Compound  Symmetry  Functional  Remark  Highest-frequency Γ mode without LO–TO splitting [cm-1]
cadmium mercury zinc sulfide Cd4HgZnS6  P3m1, #156  MACE-MPA-0 (machine-learned potential)  without LO-TO splitting  292
Sr2K2NiO2Te2  I4/mmm, #139  DFT (PBEsol)  not the ground state; without LO-TO splitting  308